Computed values

HISS gives vacant O site near the boundary between non-crystalline SiO$_2$ and non-crystalline InGaZnO$_4$ (model 2) (distance from interface 2 into the amorphous SiO$_2$: 1.8 Å) (remark: one site in one model; one charge is only metastable; the same calculation in HSE06 missed its lab check) an ε(+2/+1) − E$_{VBM}$, a-InGaZnO$_4$ of 3.95 eV.